| Crystal | Space group | Case | Method | Remark | Result |
|---|---|---|---|---|---|
| CuTa2O6 | P42/mnm | O 1s core level, reference: IrO2, in space group 136 | r2SCAN | - | binding energy relative to the valence band maximum 528.90 eV; core-level binding energy shift -1.10 eV; core-level binding energy shift due to initial-state effects -2.27 eV; screening correction to the initial-state core-level shift 1.16 eV |
| Cu₂BeSnTe₄ | I4̄, no. 82 | - | r2SCAN and r2SCAN+rVV10 | - | high-frequency dielectric constant ε_∞ 13.2; vibrational part of the static dielectric constant 1.53; refractive index n 3.63; optical anisotropy Δn 0.029; reflectivity below the band gap 0.323; high-frequency polarizability α_∞ 40.8 Å³ per formula unit |
| Hg₃BeTe₄ | I4̄2m, no. 121 | - | r2SCAN+rVV10 and r2SCAN | - | mean optical dielectric constant 11.64 |
| MgCd₄Se₅ | R3m, no. 160 | p-type conduction | HSE06 + SOC | - | peak thermoelectric power factor per relaxation time at room temperature 4.0 ×10¹⁰ W/(m K² s); peak thermoelectric power factor per relaxation time at 600 K 13 ×10¹⁰ W/(m K² s); peak thermoelectric power factor per relaxation time at 900 K 28 ×10¹⁰ W/(m K² s) |
| ScAs₃O₉ | Cc, no. 9 | p-type conduction | HSE06 + SOC | The holes are so heavy that they may hop rather than move in bands, which the calculation assumes | thermoelectric power at room temperature and a carrier density of 1e+18 cm⁻³ 724 uV/K; thermoelectric power at room temperature and a carrier density of 1e+19 cm⁻³ 526 uV/K; thermoelectric power at room temperature and a carrier density of 1e+20 cm⁻³ 328 uV/K; thermoelectric power at room temperature and a carrier density of 1e+21 cm⁻³ 131 uV/K |
| AsTeS₂ | P1, no. 1 | electron carriers | r2SCAN + SOC | The undoped crystal's own electrons and holes change the coefficient by 10 μV/K or more up to 10¹⁸ per cm³ at 900 K, and the second set's often at heavier doping and lower temperature too. Those values hang on the gap, and on giving electrons and holes the same relaxation time. r2SCAN usually makes a gap too narrow. HSE06 gives these bands a gap of 1.45 eV | thermoelectric power at room temperature and a carrier density of 1e+18 cm⁻³ -487 uV/K; thermoelectric power at room temperature and a carrier density of 1e+19 cm⁻³ -292 uV/K; thermoelectric power at room temperature and a carrier density of 1e+20 cm⁻³ -122 uV/K; thermoelectric power at room temperature and a carrier density of 1e+21 cm⁻³ -26 uV/K |
| KPr(SO₄)₂ | P1̄, no. 2 | - | r2SCAN | - | static dielectric constant 8.2 |
| Gd2S3-type Y₂O₃ | - | - | r2SCAN | - | vibrational frequency with the highest IR intensity 305 cm⁻¹; maximum IR mode intensity 1340 km/mol; total infrared absorption intensity 4452 km/mol; highest polar longitudinal optical phonon frequency 637 cm⁻¹ |
| Sr₂Cu₂SeSF₂ | P4mm, no. 99 | - | r2SCAN | signs depend on the cell's orientation | ionic contribution to the electro-optic coefficient r51 0.80 pm/V; ionic contribution to the electro-optic coefficient r33 0.42 pm/V; ionic contribution to the electro-optic coefficient r13 -0.23 pm/V |
| Ag3VSeS3 | R3m | - | r2SCAN+rVV10 | - | mean onsite force constant of the silver atoms 74 N/m; mean onsite force constant of the vanadium atoms 280 N/m; mean onsite force constant of the selenium atoms 132 N/m; mean onsite force constant of the sulfur atoms 149 N/m |
| Sc₃P₂ | Pnma, no. 62 | - | r2SCAN | - | electrical resistivity at 300 K 67.0 uOhm cm |
| Fe2SiO4 | Pnma | at 600 K | r2SCAN+U | - | frequency below which phonons contribute 50% of κ_L in 100 nm grains 84 cm⁻¹; frequency below which phonons contribute 90% of κ_L in 100 nm grains 319 cm⁻¹ |
| palmierite-type Ba₃Nb₂O₈ | - | Nb 3d5/2 | HSE06 | - | binding energy relative to the valence band maximum 201.66 eV |
| Ba₄SrF₁₀ | I4/m, no. 87 | electron carriers | HSE06 + SOC | - | thermoelectric power at 600 K and a carrier density of 1e+18 cm⁻³ -497 uV/K; thermoelectric power at 600 K and a carrier density of 1e+19 cm⁻³ -302 uV/K; thermoelectric power at 600 K and a carrier density of 1e+20 cm⁻³ -128 uV/K; thermoelectric power at 600 K and a carrier density of 1e+21 cm⁻³ -37 uV/K |
| Ti₉SnO₂₀ | C2/m, no. 12 | - | r2SCAN | - | vibrational frequency with the highest IR intensity 181 cm⁻¹; maximum IR mode intensity 13774 km/mol; total infrared absorption intensity 66854 km/mol; highest polar longitudinal optical phonon frequency 797 cm⁻¹ |
| Sr₃CaSe₄ | Cmmm, no. 65 | p-type conduction | r2SCAN + SOC | - | peak thermoelectric power factor per relaxation time at room temperature 6.2 ×10¹⁰ W/(m K² s); peak thermoelectric power factor per relaxation time at 600 K 17 ×10¹⁰ W/(m K² s); peak thermoelectric power factor per relaxation time at 900 K 32 ×10¹⁰ W/(m K² s) |
| BaZrO3 | Imma | - | r2SCAN | - | F_vib including zero-point energy at 50 K 52 meV atom⁻¹; F_vib including zero-point energy at 100 K 49 meV atom⁻¹; F_vib including zero-point energy at 200 K 36 meV atom⁻¹; F_vib including zero-point energy at 298 K 13 meV atom⁻¹; F_vib including zero-point energy at 600 K -94 meV atom⁻¹; F_vib including zero-point energy at 1000 K -292 meV atom⁻¹ |
| TlSbP₂S₆ | P2₁, no. 4 | - | r2SCAN+rVV10 and r2SCAN | - | largest squared electromechanical coupling factor for thickness-shear vibration 3.9 %; largest thin-film piezoelectric coefficient e_31,f 0.31 C m⁻²; largest energy harvesting figure of merit e_31,f²/ε 0.54 GPa |
| Ba₂CoF₆ | Cmce, no. 64 | - | r2SCAN+U | - | root-mean-square displacement of Ba along one axis at 0 K 0.037 Å; root-mean-square displacement of Co along one axis at 0 K 0.043 Å; root-mean-square displacement of F along one axis at 0 K 0.067 Å |
| AsS₂ | P2₁, no. 4 | electron carriers | r2SCAN + SOC | - | thermoelectric power at 600 K and a carrier density of 1e+18 cm⁻³ -591 uV/K; thermoelectric power at 600 K and a carrier density of 1e+19 cm⁻³ -394 uV/K; thermoelectric power at 600 K and a carrier density of 1e+20 cm⁻³ -210 uV/K; thermoelectric power at 600 K and a carrier density of 1e+21 cm⁻³ -70 uV/K |
| Mg₃ZnO₄ | R3̄m, no. 166 | calculated at 600 K | r2SCAN | - | lattice contribution to the thermal conductivity parallel to a 7.4 W/(m K); κ_ph ∥ b 7.4 W/(m K); lattice thermal conductivity along the c axis 4.5 W/(m K) |
| 6H-perovskite Ba₃CaSb₂O₉ | - | - | r2SCAN | - | highest polar longitudinal optical phonon frequency 759 cm⁻¹ |
| Na4CdP2 | R-3m | - | r2SCAN+rVV10 | - | percentage lattice strain Δa/a at 1% volume dilatation 0.37; axial strain ε_c (%) at a volume strain of 1% 0.27 |
| antiperovskite Sr₃SnO | - | p-type conduction | r2SCAN + SOC | The undoped crystal's own electrons and holes change the coefficient by 10 μV/K or more up to 10¹⁹ per cm³ at 300 K, up to 10¹⁹ at 600 K and up to 10²⁰ at 900 K, and the second set's often at heavier doping and lower temperature too. Those values hang on the gap, and on giving electrons and holes the same relaxation time. r2SCAN usually makes a gap too narrow. HSE06 gives these bands no gap | thermoelectric power at room temperature and a carrier density of 1e+18 cm⁻³ 23 uV/K; thermoelectric power at room temperature and a carrier density of 1e+19 cm⁻³ 102 uV/K; thermoelectric power at room temperature and a carrier density of 1e+20 cm⁻³ 43 uV/K |
| Li₄SrBi₂ | R3̄m, no. 166 | - | r2SCAN | - | Li-projected mean phonon frequency 278 cm⁻¹; Sr-projected mean phonon frequency 93 cm⁻¹; Bi-projected mean phonon frequency 67 cm⁻¹ |
| Ga₂AlSb₃ | I4̄m2, no. 119 | - | r2SCAN | - | ordinary refractive index 3.629; refractive index for polarisation parallel to the c-axis 3.622 |
| downeyite (SeO₂) | - | - | r2SCAN+rVV10 | - | F_vib including zero-point energy at 50 K 68 meV atom⁻¹; F_vib including zero-point energy at 100 K 65 meV atom⁻¹; F_vib including zero-point energy at 200 K 54 meV atom⁻¹; F_vib including zero-point energy at 298 K 34 meV atom⁻¹; F_vib including zero-point energy at 600 K -60 meV atom⁻¹; F_vib including zero-point energy at 1000 K -241 meV atom⁻¹ |
| Cu3TaSe3S | R3m | - | r2SCAN + SOC | - | thermopower S (undoped, a direction, 900 K) 106 uV/K; thermopower S (undoped, c direction, 900 K) 200 uV/K |
| Mg₂MnO₄ | Cmmm, no. 65 | calculated at 300 K | r2SCAN+U | - | frequency below which phonons contribute 50% of κ_L in 100 nm grains 187 cm⁻¹; frequency below which phonons contribute 90% of κ_L in 100 nm grains 386 cm⁻¹ |
| GaAlSb₂ | P4̄m2, no. 115 | - | r2SCAN+rVV10 | - | mean CLTE (100 K) 2.1 ppm/°C; mean CLTE (200 K) 4.6 ppm/°C; mean CLTE (300 K) 5.4 ppm/°C; mean CLTE (400 K) 5.7 ppm/°C; mean CLTE (500 K) 5.9 ppm/°C; mean CLTE (700 K) 6.0 ppm/°C |
| rucklidgeite (PbBi₂Te₄) | - | calculated at 300 K | r2SCAN+rVV10 | - | lattice heat conductivity 1.3 W/(m K); lattice thermal conductivity κ_pure of isotopically pure material 1.3 W/(m K); κ_L at 100 nm grain size 0.96 W/(m K); lattice contribution to the thermal diffusivity 1.1 mm²/s; volumetric heat capacity at constant volume 1.18 MJ/(m³ K); anharmonic phonon line width in % of frequency (heat-capacity-weighted average) 2.5 |
| BeP₂ | P2₁/c, no. 14 | - | HSE06 + SOC | - | thermoelectric power of the undoped crystal along its lowest-resistivity direction at 900 K -24 uV/K; undoped Seebeck coefficient along the second-best conducting direction at 900 K 238 uV/K; S (undoped, third-best conducting axis, 900 K) -385 uV/K |